Computed values

- Pd$_{9}$Fe$_{2}$Hf [P$\bar{3}$m1, trigonal]: PBEsol+DMFT (remark: not the ground state) highest long-lived on-site d-electron moment in the paramagnetic (PM) phase 3.013 μB, instantaneous d-shell moment (maximum over sites) 3.118 μB
- RhRuMnHf [F$\bar{4}$3m, cubic]: HSE06 lowest q = 0 optical phonon frequency ν$_{opt}$ (minus sign if imaginary) 159.5 cm-1
- MgCu4P2 [P42/mnm]: r²SCAN+D3(BJ) computed E$_{g}$ 0.0 eV
- Ga$_{2}$Zn$_{3}$Pd$_{3}$Ba$_{3}$Si [Cm, monoclinic]: PBEsol (remark: doubtful) formation energy referenced to the R3m phases of BaPdZnGa and BaPdZnSi 3.573 meV atom⁻¹